* decomposition HCOOH* → HCO* + OH* at 1.8 (EtCp) nm⁻² precoverage on Ru(10-15), surface cell area 1.69 nm²: rev-vdW-DF2 (remark: this method missed its lab check on clean surfaces' barriers; any barrier to entering the layer is left out) energy of the transition state relative to the gas-phase reactant -0.79 eV
* gaseous AsH2, name: arsenic dihydride: binary-encounter-Bethe (BEB) theory on G0W0 levels//ωB97X-D3(BJ) (remark: not checked against measurements) total electron-impact ionization cross section at 10 eV 0.0750 Å², total electron-impact ionization cross section at 12 eV 0.456 Å², total electron-impact ionization cross section at 15 eV 1.39 Å², total electron-impact ionization cross section at 20 eV 2.72 Å², total electron-impact ionization cross section at 30 eV 4.33 Å², total electron-impact ionization cross section at 50 eV 5.16 Å²
* single Ta atom on freestanding 1H-phase MoSe2 monolayer with both Se atoms removed from each of two neighbouring columns, adsorbed state, relaxed: r2SCAN+rVV10 (remark: this method missed its lab check) distance from the sheet's mid-plane 1.66 Å
* ZrSiO4 (space group I41/amd), P on Si's site next to a vacancy of Zr, charge -1, C1 symmetry, further mode above the host's phonon bands: the only one, largest on an O with 1 Si and 1 Zr as neighbours: r2SCAN meta-GGA harmonic wavenumber 1168 cm-1